Pa2H4Te3 in C2/m by DFT (r2SCAN) → heat of formation -0.67 eV per atom
RbSrBeCl5 in C2/c, monoclinic by r²SCAN+rVV10 → electron m* at 2° relative to the c axis 0.53 mₑ, electron effective mass perpendicular to that direction 0.48 mₑ
Sr2NiIrGe2 in Ibam by r²SCAN+rVV10 → width of the hyperbolic frequency range 0.00 eV, average interband contribution to Im(ε) in the 800–2500 nm range 23
AgInTeSe in I212121, orthorhombic by r²SCAN+rVV10 → Vzz(Te) -24.7 ×10²¹ V/m², ηQ(Te) 0.82, Vzz(Se) -17.3 ×10²¹ V/m², ηQ(Se) 0.56
Ta5Ga3B in P63/mcm, hexagonal by DFT (r2SCAN) → heat of formation -0.50 eV per atom
C12H11ClO4S in P-1, triclinic by r²SCAN+rVV10 → electron DOS mass mde 2.8 mₑ, electron effective density of states (Nc) at room temperature 1.2e+20 cm^-3, splitting between the lowest and second-lowest conduction bands 0.26 eV, hole effective mass mh* 6.1 mₑ, hole density-of-states effective mass 6.1 mₑ, Nv at room temperature 3.8e+20 cm^-3
BaCu3As2 in C2/m, monoclinic by DFT (r2SCAN) → 5d-projected local density of states at the Fermi level per eV per barium atom 0.23, 3d-projected local density of states at the Fermi level per eV per copper atom 0.18, 4s-projected local density of states at the Fermi level per eV per arsenic atom 0.015, 4p-projected local density of states at the Fermi level per eV per arsenic atom 0.52
KHgAsO4 in I-4, tetragonal by DFT (r2SCAN) → electron band mass 0.56 mₑ
SrAgScSe3 in C2/m by DFT (r2SCAN) → single-crystal elastic constant C44 28.3 GPa, single-crystal elastic constant C55 22.1 GPa, single-crystal elastic constant C66 23.7 GPa, single-crystal elastic constant C15 0.7 GPa, single-crystal elastic constant C25 0.2 GPa, single-crystal elastic constant C35 2.0 GPa
Ca2Ta2O6F in Fd-3m, cubic by hybrid DFT (HSE06) → calculated bandgap energy 0.00 eV
Sr2YScS4 in P2/m by DFT (r2SCAN) → Vzz(Y) 0.97 ×10²¹ V/m², ηQ(Y) 0.71, Vzz(Sc) -0.11 ×10²¹ V/m², ηQ(Sc) 0.70, Sc quadrupolar coupling constant CQ (absolute value) 0.606 MHz, highest ν_NQR(Sc) 0.123 MHz
ScMnIn5 in P4/mmm by DFT (r2SCAN) → number of electrons in occupied 5p states per In atom 2.1, DOS-weighted average of E − EF over occupied In 5p states -3.42 eV
Li2SrSiSe4 in I-42m, tetragonal by DFT (r2SCAN) → average volume per atom 23.7 Å^3/atom
SrZn2Br6 in C2/c, monoclinic by r²SCAN + SOC → valence-band spin splitting 0.00 meV, spin-splitting parameter α of the valence band 0.00 eV Å, CB spin splitting 0.00 meV, k-linear conduction-band spin-splitting coefficient 0.00 eV Å
LaTa2Ru2 in I4/mmm, tetragonal by DFT (r2SCAN) → Fermi-level density of states g(EF) in the presence of SOC 0.75 per eV per atom, cohesion energy calculated with SO coupling 6.51 eV per atom
NiPt3B2 in C2/m, monoclinic by DFT (r2SCAN) → imaginary part of the interband dielectric function at 3 eV 14, imaginary part of the interband dielectric function at 5 eV 8.5